DFT results

r²SCAN with half a core hole run on amorphous In-Zn oxide (In:Zn = 1:2), O atom (neighbours Zn at 2.02 Å (which has 4 O), Zn at 2.06 Å (4 O), Zn at 2.08 Å (4 O), In at 2.13 Å (5 O); 2.32 Å from the defect) at an O vacancy (charge +2; the missing O was bonded to 3 In and 2 Zn; nearest metals Zn at 2.2 Å, In at 2.4 Å, In at 2.4 Å, Zn at 2.4 Å and In at 2.6 Å) (remark: such values missed their lab check; a learned potential made the glass) finished: shift of the onset of the O K-edge absorption (relative to the same atom without the defect) = 0.35 eV, shift of the centroid of the O K-edge absorption (relative to the same atom without the defect) = -0.24 eV